First-principles data

formula	symmetry	method	V/N [Å³/atom]
GeCuPF	P4/mmm	PBE+D3(BJ)	14.7